Calculated properties

## Pt(100) on top of Sb2S3(101), coincidence cell 3
r2SCAN+rVV10 results
remark: this method failed a lab check: work of separation
work of separation: 2.44 J/m²

## HfN(001)/Zn(0001) interface
r2SCAN+rVV10 results
work of separation: 1.80 J/m²
work of adhesion (at most twice the metal's surface energy): 1.15 J/m²
contact angle: 0 degrees
spacing: 2.52 Å

## Ca2La2O5/4H-SiC
r2SCAN with hybrid band edges results
remark: a learned potential made the glass; this method failed a lab check: barrier for electrons
electron barrier: -0.136 eV

## V(110) on top of PdHg(111)
r2SCAN+rVV10 results
work of separation: 3.74 J/m²
shortest distance across: 2.44 Å
contact potential: 0.443 eV

## Sc2Si2O7(111)/Mo(110) interface
r2SCAN+rVV10 with HSE06 band edges results
electron barrier: 2.03 eV

## Co2Si(100) on top of Th(100)
r2SCAN+rVV10 results
work of separation: 4.82 J/m²
shortest distance across: 2.56 Å
contact potential: 0.537 eV

## monolayer WS2 on CuZn(110)
r2SCAN+rVV10 results
unrelaxed work of separation: 0.503 J/m²
spacing: 2.60 Å
work function of the contact: 4.74 eV
change of vacuum level on adding the sheet: -0.335 eV

## KBr(110)/Ca3AsN(100) interface
r2SCAN+rVV10 with HSE06 band edges results
valence offset (film less substrate): -5.01 eV
conduction offset (film less substrate): -1.12 eV

## P6/mmm YCo5(11-21) on Pm-3m RbCaF3(100)
r2SCAN+rVV10 results
shortest distance across: 2.07 Å
interface dipole: 1.99 eV

## NbFeSb(110)/cubic La2O3(110) interface
r2SCAN+rVV10 with HSE06 band edges results
valence offset (film less substrate): 3.29 eV
conduction offset (film less substrate): -0.366 eV

## Re(10-10) on top of La2O2Te(103)
r2SCAN+rVV10 results
remark: this method failed a lab check: work of separation
work of separation: 2.04 J/m²

## SrTa4O11(11-20)/PtS(100) interface
r2SCAN+rVV10 with HSE06 band edges results
valence offset (film less substrate): -2.45 eV
conduction offset (film less substrate): 0.893 eV